LiV3O8 in P21/m, no. 11
functional: HSE06+D3
lattice parameter along the a axis: 6.536 Å
unit-cell parameter b: 3.525 Å
lattice constant c: 11.607 Å
lattice angle β: 104.60 degrees

TlInP2Se6 in P-1, no. 2
functional: r2SCAN+rVV10
lattice parameter along the a axis: 6.470 Å
unit-cell parameter b: 7.585 Å
lattice constant c: 12.169 Å
interaxial angle alpha: 100.61 degrees
lattice angle β: 93.65 degrees
interaxial angle gamma: 113.30 degrees

eta-carbide-type Ti4Ni2O
functional: r2SCAN+D4
lattice parameter along the a axis: 11.254 Å
measured: a = 11.3 Å (E9_3)

HoPO4 in I41/amd
functional: revPBE+D3
lattice parameter along the a axis: 6.881 Å
lattice constant c: 6.030 Å
measured: a = 6.891, c = 6.031 Å (zircon)